DFT results

According to r2SCAN, Sn3PS4F3 [R3] has a phonon free energy at 50 K of 38 meV atom⁻¹, a phonon free energy at 100 K of 33 meV atom⁻¹, a phonon free energy at 200 K of 12 meV atom⁻¹, a phonon free energy at 298 K of -19 meV atom⁻¹, a phonon free energy at 600 K of -154 meV atom⁻¹ and a phonon free energy at 1000 K of -392 meV atom⁻¹.
At the r2SCAN level, iron disilicide (FeSi2) [Cmce, No. 64] shows a phonon free energy at 50 K of 63 meV atom⁻¹, a phonon free energy at 100 K of 62 meV atom⁻¹, a phonon free energy at 200 K of 56 meV atom⁻¹, a phonon free energy at 298 K of 43 meV atom⁻¹, a phonon free energy at 600 K of -36 meV atom⁻¹ and a phonon free energy at 1000 K of -196 meV atom⁻¹.
At the r2SCAN+U level, O7Si2TiY [C2, No. 5] shows a phonon free energy at 50 K of 87 meV atom⁻¹, a phonon free energy at 100 K of 86 meV atom⁻¹, a phonon free energy at 200 K of 79 meV atom⁻¹, a phonon free energy at 298 K of 66 meV atom⁻¹, a phonon free energy at 600 K of -5 meV atom⁻¹ and a phonon free energy at 1000 K of -152 meV atom⁻¹.
At the r2SCAN+rVV10 level, antifluorite potassium telluride shows a phonon free energy at 50 K of 16 meV atom⁻¹, a phonon free energy at 100 K of 7 meV atom⁻¹, a phonon free energy at 200 K of -24 meV atom⁻¹, a phonon free energy at 298 K of -68 meV atom⁻¹, a phonon free energy at 600 K of -246 meV atom⁻¹ and a phonon free energy at 1000 K of -542 meV atom⁻¹.
At the r2SCAN+U level, AuCoO2 [P63/mmc, No. 194] shows a phonon free energy at 50 K of 71 meV atom⁻¹, a phonon free energy at 100 K of 70 meV atom⁻¹, a phonon free energy at 200 K of 61 meV atom⁻¹, a phonon free energy at 298 K of 45 meV atom⁻¹, a phonon free energy at 600 K of -38 meV atom⁻¹ and a phonon free energy at 1000 K of -204 meV atom⁻¹.
At the r2SCAN level, CaCuGeO4·H2O [P21/c, No. 14] shows a phonon free energy at 50 K of 117 meV atom⁻¹, a phonon free energy at 100 K of 116 meV atom⁻¹, a phonon free energy at 200 K of 109 meV atom⁻¹, a phonon free energy at 298 K of 95 meV atom⁻¹, a phonon free energy at 600 K of 23 meV atom⁻¹ and a phonon free energy at 1000 K of -123 meV atom⁻¹.
According to r2SCAN, CdV2O6 [C2/m] has a phonon free energy at 50 K of 72 meV atom⁻¹, a phonon free energy at 100 K of 71 meV atom⁻¹, a phonon free energy at 200 K of 60 meV atom⁻¹, a phonon free energy at 298 K of 43 meV atom⁻¹, a phonon free energy at 600 K of -46 meV atom⁻¹ and a phonon free energy at 1000 K of -217 meV atom⁻¹.
According to r2SCAN, RuB [P-6m2] has a phonon free energy at 50 K of 72 meV atom⁻¹, a phonon free energy at 100 K of 72 meV atom⁻¹, a phonon free energy at 200 K of 66 meV atom⁻¹, a phonon free energy at 298 K of 53 meV atom⁻¹, a phonon free energy at 600 K of -22 meV atom⁻¹ and a phonon free energy at 1000 K of -175 meV atom⁻¹.
According to r2SCAN, ZrO2 [Pca21] has a phonon free energy at 50 K of 69 meV atom⁻¹, a phonon free energy at 100 K of 68 meV atom⁻¹, a phonon free energy at 200 K of 61 meV atom⁻¹, a phonon free energy at 298 K of 47 meV atom⁻¹, a phonon free energy at 600 K of -31 meV atom⁻¹ and a phonon free energy at 1000 K of -191 meV atom⁻¹.
At the r2SCAN level, RuSbO4 [I41md] shows a phonon free energy at 50 K of 74 meV atom⁻¹, a phonon free energy at 100 K of 73 meV atom⁻¹, a phonon free energy at 200 K of 67 meV atom⁻¹, a phonon free energy at 298 K of 53 meV atom⁻¹, a phonon free energy at 600 K of -22 meV atom⁻¹ and a phonon free energy at 1000 K of -176 meV atom⁻¹.
At the r2SCAN+rVV10 level, C4H16B2N2 [P-1] shows a phonon free energy at 50 K of 245 meV atom⁻¹, a phonon free energy at 100 K of 244 meV atom⁻¹, a phonon free energy at 200 K of 240 meV atom⁻¹, a phonon free energy at 298 K of 233 meV atom⁻¹, a phonon free energy at 600 K of 197 meV atom⁻¹ and a phonon free energy at 1000 K of 117 meV atom⁻¹.
According to r2SCAN+rVV10, As4BrKO6 [P6/mmm, No. 191] has a phonon free energy at 50 K of 58 meV atom⁻¹, a phonon free energy at 100 K of 54 meV atom⁻¹, a phonon free energy at 200 K of 38 meV atom⁻¹, a phonon free energy at 298 K of 15 meV atom⁻¹, a phonon free energy at 600 K of -96 meV atom⁻¹ and a phonon free energy at 1000 K of -297 meV atom⁻¹.